Simulation summary

With HSE06 ΔSCF on r2SCAN+rVV10 geometries, we obtain for a surface Hf atom (bonded to 6 O, and to Cl of the adsorbate; 1.2 Å below the adsorbate-free surface's top heavy atom; one of 2 alike) beside reacted BCl3 (split into BCl2 (on Hf and O) and Cl (on Hf)) on pristine (001) facet of m-HfO2 (coverage = 0.95/nm2) (remark: its lab check passed, but had no case like this; the surface is metastable, as it has a lower form; other products may be lower; less sure for a transition metal in a compound) a Hf 4f7/2 chemical shift referenced to the substrate's own Hf 4f7/2 line of 0.09 eV.